Calculated properties

| Compound | Symmetry | System | Theory | Remark | Result | observed |
|---|---|---|---|---|---|---|
| HgO | P3221 | Co substituting for Hg, 16.7% Co | rVV10 | - | net spin moment of the cell 3.03 μB; largest spin moment on one atom 2.463 μB | - |
| filled skutterudite CeRu4P12 | - | - | r2SCAN | - | calculated widest gap near the Fermi level 0.344 eV; calculated gap between filled and empty levels 0.344 eV | band gap = 0.09 eV (filled skutterudite, resistivity) |
| Pt2NiCuAl6 | P3m1 | zinc at the aluminum position (next to 3 Cu and 3 Pt), site fraction 1/24 | BEEF-vdW | - | substitution energy 0.40 eV | - |
| Sc2ZnO4 spinel | - | - | DSH | - | calculated widest gap near the Fermi level 6.300 eV; calculated gap between filled and empty levels 6.300 eV | - |
| D03 Fe3Si | - | lead at the iron position (next to 4 Fe and 4 Si), site fraction 1/24 | HSEsol | - | density of states within about 0.4 eV of the Fermi level 0.272 states/eV per atom; spin polarisation near the Fermi level -20.17 %; net spin moment of the cell 57.65 μB; largest spin moment on one atom 2.926 μB | - |
| RuFe2Al3 | P4/mmm | neutral iron antisite on the ruthenium site, 24-atom simulation cell | TPSS | - | density of states within about 0.4 eV of the Fermi level 0.789 states/eV per atom; spin polarisation near the Fermi level -47.46 %; net spin moment of the cell 13 μB; largest spin moment on one atom 1.638 μB | - |
| CsK2Au3Sb2 | R-3m | neutral cesium antisite on the potassium site, relative to the pure elements, supercell of 32 atoms | LDA | doubtful: it includes the strain energy of another functional's geometry | defect formation energy -0.22 eV | - |
| BaSrRhGe | R3m | (11-20) facet, 8.6 Å thick | r2SCAN | - | surface energy 0.58 J/m2 | - |
| Sc4Ga3Si | Pmm2 | antimony at the silicon position, site fraction 1/4 | HSE06 | - | density of states within about 0.4 eV of the Fermi level 0.532 states/eV per atom | - |
| CaZn2Al2 | I4/mmm | (100) facet, 4.1 Å thick | PBEsol | - | surface energy 1.17 J/m2 | - |
| Sr8SnPbO12 | R-3 | - | MACE-MPA-0 (machine-learned potential) | - | energy of formation -2.52 eV/atom | - |
| double perovskite Ba2LaIrO6 | R-3 | fluorine at the oxygen position, site fraction 1/18 | optB88-vdW | - | density of states within about 0.4 eV of the Fermi level 0.440 states/eV per atom; spin polarisation near the Fermi level -40.40 %; net spin moment of the cell 4.772 μB; largest spin moment on one atom 0.986 μB | - |
| Nb2MoSe2Te4 | P3m1 | - | r2SCAN+rVV10 | - | density of states within about 0.4 eV of the Fermi level 0.584 states/eV per atom | - |
| Ba6RuOsN6O | R3 | - | r2SCAN | doubtful: the cells may be in different spin or electronic states, so their differences needn't come from the stated change | net moment 0.27 μB/atom | - |
| As2S2Se | - | zinc at the arsenic position (site 2 of 2) in a sheet, site fraction 1/8 | PBEsol | - | electron affinity 5.48 eV | - |
| Zr2TiN | Immm | neutral Ti interstitial, 36-atom cell, from the pure elements | r2SCAN+SOC | - | defect formation energy 4.03 eV | - |
| ordered Hf0.25Zr0.75Sb0.5P0.5 | P3m1 | - | PET-OMat-S (machine-learned potential) | - | elastic constant C44 103.8 GPa; Poisson's ratio (Hill average) 0.252; longitudinal speed of sound in a polycrystal 5.284 km/s; transverse speed of sound in a polycrystal 3.042 km/s; elastic Debye temperature 363.2 K | - |
| NiAgCu2 | I4/mmm | (100) facet, 5.6 Å thick | PBEsol+DMFT | - | calculated band gap 0.00 eV | - |
| Ir3Co5 | I4/mmm | - | LDA | - | density of states within about 0.4 eV of the Fermi level 1.551 states/eV per atom; spin polarisation near the Fermi level -11.74 %; largest spin moment on one atom 1.615 μB | - |
| RbSO2H | C2/m | neutral rubidium monovacancy (10-fold site), 40-atom simulation cell | r2SCAN | - | calculated widest gap near the Fermi level 3.764 eV; calculated gap between filled and empty levels 0.000 eV | - |
| ZrHf2Ta2Co | I-4m2 | - | PBEsol | - | volume 18.1 Å³/atom | - |
| YRhAl5 | P4/mmm | neutral He interstitial, 56-atom cell, from the pure elements | LDA | doubtful: it includes the strain energy of another functional's geometry | defect formation energy 1.01 eV | - |
| InPO4 | I-4 | - | HSE06 | - | calculated smallest direct gap 5.673 eV | - |
| Na2PdH4 | I4/mmm | - | GW (G0W0@HSE06) | - | calculated widest gap near the Fermi level 4.285 eV; calculated gap between filled and empty levels 4.285 eV | - |
| Sc6Ru5Fe | C2/m | Pd substituting for Ru (site 1 of 3), 1 in 10 | r2SCAN | - | density of states within about 0.4 eV of the Fermi level 0.566 states/eV per atom; spin polarisation near the Fermi level -15.83 %; largest spin moment on one atom 2.816 μB | - |
| CdSn5Se6 | C2/m | - | LDA | doubtful: it includes the strain energy of another functional's geometry | energy of formation -0.41 eV/atom | - |
| Ta3MoC2 | P3m1 | neutral molybdenum monovacancy, relative to the pure elements, supercell of 24 atoms | r2SCAN | - | defect formation energy 3.98 eV | - |
| Mg3MoN3 | Cmcm | germanium at the nitrogen position (site 2 of 2), site fraction 1/12 | N12 | doubtful: the cells may differ in a second way, such as a distortion that only some of them made, so their differences needn't come from the stated change | calculated widest gap near the Fermi level 0.282 eV | - |
| Pd3Tl2S2 | R-3m | neutral N interstitial, 28-atom cell | LAK | - | density of states within about 0.4 eV of the Fermi level 0.473 states/eV per atom | - |
| Ti2Ni2CuAl5 | P4/mbm | (100) facet, 8.7 Å thick | r2SCAN | - | surface energy 2.07 J/m2 | - |
| PbZnSeTe | P3m1 | two-dimensional (2D) nanosheet, thickness 1 layer | PET-OMat-S+D3(BJ) (machine-learned potential) | - | cleavage energy 0.39 J/m2 | - |
| SrSbS2I | P21/m | (010) facet, 13.1 Å thick | HISS | - | calculated smallest direct gap 3.028 eV | - |